Computed values

Within r2SCAN+rVV10, a gain peak (mostly the antisymmetric C-H stretch of CH3 bonded to O) in the infrared difference spectrum (after less before, reacting groups only, field normal to the surface, 20 cm-1 line width) of the step Si-H* + Hf(OMe)4 → Si-Hf(OMe)3* + MeOH on Si(100)-(2×1), with one H on each dimer atom (1.2 nm² cell) (remark: not checked against measurements; the product may have lower forms) is found to have an IR intensity gained per cell (single-line equivalent at equal height) of 53 km/mol.